DFT results

Formula, Symmetry, Functional, Unscreened plasma energy of free electrons [eV], Least unscreened plasma energy over polarisations [eV], Lowest plasmon [eV], Sunlight absorbed by an opaque piece [%], Daylight through a 10 nm film [%], Width of hyperbolic range [eV]
Y4BiAs3, P6_3/mmc, r2SCAN+rVV10, 2.41, 0.51, 15.99, 61, 39, 0.07